Simulation summary

| Crystal | System | Theory | Remark | Length of the breaking C-H bond in the transition state [Å] | abs(ν_imag) at the TS, rigid slab [cm⁻¹] | net QTAIM charge on the adsorbate in the transition state [e] | ZPE difference between transition state and initial state [eV] |
|---|---|---|---|---|---|---|---|
| CH2CHCHCH2* → CH2CHCCH2* + H* on Rh(211) precovered with 5.6 O/nm² | periodic surface cell of 1.07 square nanometres | rev-vdW-DF2 | the layer rearranges into a higher form than its reference, and a lower one may exist; the search may have missed a lower arrangement of the layer | 1.57 | 853 | -0.19 | -0.22 |